Calculated properties

At the r2SCAN+rVV10 level, the (001) surface of Rb2CdCl4 in I4/mmm (ending in Cl over Rb, from the bulk band edges) shows an electron affinity of 2.54 eV.